Q: What does ωB97X-D3(BJ) (ωB97X-V for some structures) give for WF6 + BH3 → WHF5 + BH2F (gas-phase ligand exchange)?
A: The TS entropy at 298 K and 1 bar relative to separated reactants (singlet pathway, step 2 of 2) is -118.0 J/(mol K) and the ZPE contribution to ΔH‡ referenced to infinitely separated reactants (singlet channel, step 2 of 2) is 11.7 kJ/mol.

Q: What does BEEF-vdW on rescaled rev-vdW-DF2 geometries give for Ge in place of one Ta atom 0.6 Å below the N-terminated ε-TaN(10-11) surface (Ge relaxes off the site) (remark: the same calculation in rev-vdW-DF2 missed its lab check on pure metals; reference state: metastable, as a structure with a displaced host atom lies lower)?
A: The segregation energy relative to the equivalent site 3.7 Å below the surface (negative if this site is favored) is -4.03 eV.